DFT results

HSEsol gives Mg₃La₃Zn₂Al intermetallic (P6̄2m, no. 189) a DOS within ~0.2 eV of EF of 0.613 states/eV per atom, a G_VRH of 23.04 GPa, a polycrystalline Young's modulus (Hill) of 59.62 GPa, a stiffness matrix element C11 of 65.78 GPa, a stiffness matrix element C12 of 37.94 GPa and a stiffness matrix element C13 of 36.44 GPa.
DFT-PBEsol gives CaZnC₂N₄ (R3̄m, no. 166) (superlattice, 1/1 stacking) an E_form of -0.5 eV/atom.
As measured, unstrained Cu (Fm-3m) has an electron–phonon coupling constant of 0.13 (average over Fermi surface). DFT-PBEsol gives fcc Cu (+1.5% biaxial strain parallel to (110)) an electron-phonon mass enhancement parameter λ of 0.125 and a mean free path le of conduction electrons at 300 K of 39.19 nm.
DFT-PBEsol predicts that GaAlBN₃ (Imm2, no. 44) (remark: without LO-TO splitting) has a highest-frequency Γ mode without LO–TO splitting of 956 cm⁻¹.
PET-MAD-S 1.6 (machine-learned potential) predicts that SnSi₂Ge₄C (Pm, no. 6) has a cell volume per atom of 20 Å³/atom.
DFT-HSE06 predicts that La4InAgS8 (F-43m) (remark: doubtful) has a reciprocal of the direction-averaged inverse hole effective mass of 0.829 m0.
MACE-MPA-0 (machine-learned potential) predicts that ordered Ga₀.₇₅Al₀.₂₅P₀.₅Sb₀.₅ (P3m1, no. 156) (remark: without LO-TO splitting) has a highest-frequency Γ mode without LO–TO splitting of 403 cm⁻¹.
DFT (LDA) predicts that PtCu2Al (P2/m) has a cell volume per atom of 13 Å³/atom.
DFT-r2SCAN predicts that chalcopyrite CdSiAs₂ has a stiffness matrix element C44 of 47.87 GPa, a maximum zone-centre vibrational frequency of the computational cell of 386.1 cm⁻¹, a Poisson's ratio (Voigt–Reuss–Hill average) of 0.283, a longitudinal wave velocity of the polycrystalline aggregate of 4.790 km s⁻¹, a vt (polycrystal) of 2.633 km s⁻¹ and a θD from elastic constants of 303.1 K.
MVS predicts that YPbO₂Cl (I4mm, no. 107) has an electron effective mass m* of 0.58 m0.
DFT-r2SCAN predicts that K2LiAlH6 (Fm-3m) (at 4.5 GPa) (remark: without LO-TO splitting) has a highest-frequency Γ mode without LO–TO splitting of 1618 cm⁻¹.
PBEsol+DMFT predicts that Mo2STe3 (P-3m1) (-3% biaxial strain in the (0001) plane, other dimensions held) has a computed Eg of 0.0 eV.
BEEF-vdW predicts that WCu2 (P6/mmm) has an E_form of 0.4 eV/atom.
PBEsol+SOC gives LuFCl₂ (C2/c, no. 15) (remark: doubtful) a reciprocal of the direction-averaged inverse hole effective mass of 1.410 m0.
DFT-r2SCAN predicts that HfNbSi (hafnium niobium silicide) (Ima2, no. 46) has a DOS within ~0.2 eV of EF of 0.548 states/eV per atom.
MVS gives Nb₃V intermetallic (Cmcm, no. 63) a DOS within ~0.2 eV of EF of 1.382 states/eV per atom.